Calculated properties

Formula  Symmetry  Case  Functional  Remark  Largest on-site spin moment [Bohr magnetons]  experiment
sodium ferrite  C2/m  -  HSE06  -  4.053  NaFeO2 (β, Pna21): ordered moment = 4.2 μB (for Fe, 290 K)
manganese tetraboride  Immm  AFM, alternating (001) planes  LDA  -  0.546  -
Fe₂S₃O₉  P6₃/m  -  r2SCAN  -  4.130  -
Pb₂TiNbO₆  P4/mmm  -  PBEsol  doubtful  0.097  -
Pb2FeO3F  P4/nmm  -  PBE+U  -  4.220  -
vanadium(II) bromide  P3̄m1  -  r2SCAN  not the ground state  2.573  -
Co₂Ag₂AlAs  P3m1  -  PBE  doubtful  0.188  -
Ti₃RuNi₂As₃  Amm2  -  PBE  -  0.000  -
K₂Mn₈O₁₇  C2/m  -  PBE+U  -  3.370  -
TaVSe₅  I4mm  -  PBEsol  doubtful  0.163  -
Li₃Co₃TeO₈  C2/m  -  PBE+U  -  3.030  -
Ba₂FeSnO₆  P4/mmm  -  r2SCAN  -  3.429  -